Within r2SCAN + SOC, YCo4 (I4/mmm) is found to have a MAE/V of -0.094 MJ/m³ and a MCA energy of -0.011 meV per magnetic atom. Within r2SCAN with HSE06 band edges, V vacancy in Sr2VN3 (C2/c) is found to have an acceptor ionization energy (0/−1) of 1.77 eV and an Ec − ε(0/−1) of 0.77 eV. The 197Au Mössbauer spectrum of Mg3AuZn (Imma) was studied in DFT (r2SCAN), where its gold quadrupole splitting Δ equals -0.99 mm/s, its gold electric field gradient (Vzz) equals -9.00 ×10²¹ V/m² and its (Vxx − Vyy)/Vzz at the Au site equals 0.47. Within r2SCAN + SOC, Zr4FeRh (P4/mcc) is found to have an orbital moment of Fe for a-axis magnetisation of 0.029 μ_B. Within DFT (r2SCAN), Pd3Ag3Au2 (Pmmm) is found to have a gold electric field gradient (Vzz) of 4.75 ×10²¹ V/m², a (Vxx − Vyy)/Vzz at the Au site of 0.82, an absolute value of eQV_zz/h at the gold nucleus of 62.9 MHz and a highest nuclear quadrupole resonance frequency of gold of 34.8 MHz. AuSbSe3 (C2/m) was studied in r2SCAN+rVV10, where its gold electric field gradient (Vzz) equals 15.1 ×10²¹ V/m², its (Vxx − Vyy)/Vzz at the Au site equals 0.33, its absolute value of eQV_zz/h at the gold nucleus equals 200 MHz and its highest nuclear quadrupole resonance frequency of gold equals 102 MHz. Within r2SCAN+rVV10, SrPt2Bi4 (P42/mnm) is found to have a platinum electric field gradient (Vzz) of 5.81 ×10²¹ V/m² and a (Vxx − Vyy)/Vzz at the Pt site of 0.45. Within DFT (r2SCAN), La5AuGa4 (P4/mmm) is found to have a gold electric field gradient (Vzz) of -5.85 ×10²¹ V/m², a (Vxx − Vyy)/Vzz at the Au site of 0.00, an absolute value of eQV_zz/h at the gold nucleus of 77.3 MHz and a highest nuclear quadrupole resonance frequency of gold of 38.7 MHz. La2Ir2AsPO2 (P4mm) was studied in DFT (r2SCAN), where its iridium electric field gradient (Vzz) equals -4.76 ×10²¹ V/m², its (Vxx − Vyy)/Vzz at the Ir site equals 0.06, its absolute value of eQV_zz/h at the iridium nucleus equals 94.0 MHz and its highest nuclear quadrupole resonance frequency of iridium equals 47.0 MHz. Within r2SCAN+rVV10 and r2SCAN, SrCa2BiN (P4/mmm) is found to have a m*_pol (electron) of 0.20 m0. Ag4CdGe2S7 (Cc) was studied in HSE06 + SOC, where its undoped electrical conductivity over relaxation time at 900 K equals 8.6e-05 ×10¹⁸ per Ω m s. Within DFT (r2SCAN), Ir-193 Moessbauer spectrometry of YIrGe2 (Immm) is found to have an iridium quadrupole splitting Δ of -2.59 mm/s, an iridium electric field gradient (Vzz) of -15.4 ×10²¹ V/m² and a (Vxx − Vyy)/Vzz at the Ir site of 0.75. Within DFT (r2SCAN), Li2IrO3 (P-1) is found to have an Ir 5d electron count per atom (filled states) of 6.8, a VBM-referenced center of mass of the occupied Ir 5d partial DOS of -3.91 eV, an O 2p electron count per atom (filled states) of 5.0 and a VBM-referenced center of mass of the occupied O 2p partial DOS of -4.44 eV. Within r2SCAN + SOC, V2MnPd8 (C2/m) is found to have a V orbital magnetic moment (spin quantization axis along [−0.05 0 1]) of 0.022 μ_B, a Mn orbital magnetic moment (spin quantization axis along [−0.05 0 1]) of 0.015 μ_B, a V orbital magnetic moment (spin quantization axis along [1 0 0.85]) of 0.006 μ_B and a Mn orbital magnetic moment (spin quantization axis along [1 0 0.85]) of 0.017 μ_B. Within DFT (r2SCAN), ordered LaIr2Sb1.5As0.5 (P-4m2) is found to have a rigidity modulus of 47.3 GPa, an E-modulus of 128 GPa, a lateral contraction ratio ν of 0.35, a bulk modulus of 145 GPa, a universal elastic anisotropy (AU) of 0.11 and a ratio of bulk modulus to shear modulus of 3.09. Bi2S3 (R-3m) was studied in HSE06 + SOC, where its Seebeck tensor component Scc at 300 K without doping equals 175 uV/K.